Computed values

We ran r2SCAN on a sheet of Sc2Se3 and found that its electron affinity is 4.85 eV.

We ran mBEEF on an At1 Ba1 H1(100) slab in #129 (7.1 Å film) and found that its electron affinity is 1.62 eV.

We ran HSE06 on an Al1 Ga2 In1 O6(11-20) slab in #148 (10.3 Å film) and found that its electron affinity is 4.52 eV.

We ran HSE06 on the (010) surface of LuBiO4 in P2/c (10.8 Å film) (remark: doubtful: the cells may differ in a second way, such as a distortion that only some of them made, so their differences needn't come from the stated change) and found that its electron affinity is 5.67 eV.

When a Po3 Ra1(100) slab in #127 (12.3 Å film) is calculated with PBEsol, the electron affinity is 3.95 eV.

We ran HISS on a (010)-cut slab of Cd1 Ge1 N2 (about 14 Å thick (on the ordered crystal's own axes)) and found that its electron affinity is 4.03 eV.

We ran rVV10 on an ordered MgS$_{0.2}$Se$_{0.8}$(010) slab in #71 (5.4 Å film) and found that its electron affinity is 3.28 eV.

We ran HISS on a Ca3 N3 V1(001) slab in #63 (7.5 Å film) and found that its electron affinity is 2.52 eV.

We ran MS1 on a Ga1 In1 Te3(010) slab in #14 (8.1 Å film) and found that its electron affinity is 4.20 eV.

We ran HSE06 on a neutral Cl vacancy (site 2 of 3) in a sheet of Nb3TeCl7 (33-atom cell) (remark: doubtful: differences from other cells or methods may come from unequal k-meshes, smearings or other settings) and found that its electron affinity is 4.67 eV.

When an As1 P2 Ta3(11-20) slab in #187 (6.6 Å film) is calculated with HSE06, the electron affinity is 4.31 eV.

When a Rb1 S1 Tl1(110) slab in #12 (8.4 Å film) is calculated with PBEsol, the electron affinity is 2.28 eV.

When a Cd1 Ga2 O6 Sn1(001) slab in #15 (11.1 Å film) is calculated with r2SCAN, the electron affinity is 5.12 eV.

We ran HISS on a Mg1 N2 Zr1(110) slab in #141 (14.1 Å film) and found that its electron affinity is 2.33 eV.

When a Cd1 H1 K2 Sb1(010) slab in #11 (7.2 Å film) is calculated with r2SCAN, the electron affinity is 1.96 eV.

We ran PBEsol on a 2D sheet of ordered In$_{0.25}$Ga$_{0.75}$Se (remark: doubtful) and found that its electron affinity is 4.08 eV.

When a wolframite InTaO$_4$(001) slab (10.3 Å film) is calculated with PBEsol, the electron affinity is 4.00 eV.

We ran HSE06 on the (010) surface of PtNi2Ag3O6 in C2/m (4.5 Å film) (remark: doubtful) and found that its electron affinity is 5.20 eV.

When an Al2 Si2 Yb1(11-20) slab in #164 (8.3 Å film) is calculated with MS-PBEl (remark: 4f levels left out), the electron affinity is 3.46 eV.

We ran TASK on an Al2 As3 Ga1(100) slab in #31 (4.0 Å film) and found that its electron affinity is 3.05 eV.

We ran MS0 on a (110)-cut slab of Au1 Ba2 Sb1 (about 12 Å thick (on the ordered crystal's own axes)) and found that its electron affinity is 2.39 eV.

When a Ca1 Sn2 Te3(001) slab in #71 (13.4 Å film) is calculated with PBEsol, the electron affinity is 4.57 eV.

When a Ge5 S1 Se3 Te1(11-20) slab in #160 (7.9 Å film) is calculated with r2SCAN, the electron affinity is 4.01 eV.

When a Cd1 Pb2 S3(001) slab in #63 (5.8 Å film) is calculated with r2SCAN, the electron affinity is 3.00 eV.

When a Cs2 F4 Hg1(001) slab in #139 (7.1 Å film) is calculated with HSE06, the electron affinity is 1.99 eV.

When a Ca2 Hf3 O8(100) slab in #12 (5.2 Å film) is calculated with PBEsol (remark: doubtful: two programs disagree under PBEsol), the electron affinity is 1.09 eV.

We ran PBEsol on a Hf1 La2 Mg1 O6(11-20) slab in #148 (5.7 Å film) and found that its electron affinity is 1.94 eV.

When a wurtzite-derived Mg$_2$SbN$_3$(110) slab (10.2 Å film) is calculated with HSE06, the electron affinity is 3.79 eV.

When a Cl1 Cs1 F6(11-20) slab in #148 (3.9 Å film) is calculated with r2SCAN+SOC, the electron affinity is 4.84 eV.

We ran HSE06 on an Ac1 K1 Se1 Te1(11-20) slab in #160 (7.0 Å film) and found that its electron affinity is 2.26 eV.

When a 2D sheet of Au1 Nb1 S3 in #11 (1 layer) is calculated with TASK, the electron affinity is 5.17 eV.

We ran rev-vdW-DF2 on a sheet of CdSn5O6 in Pm (1 layer) (remark: doubtful) and found that its electron affinity is 3.52 eV.